DFT results

Calculations on the 180° domain wall on (100) in polar orthorhombic (Pca21) ZrO2 (with the tetragonal pattern kept and the polar layers shifted by half a cell, strained across the polar axis by +1.5% along a and 0% along b) with HSE06 on r2SCAN+rVV10 geometries (remark: not checked against measurements) yield a domain wall energy of 212.3 mJ/m².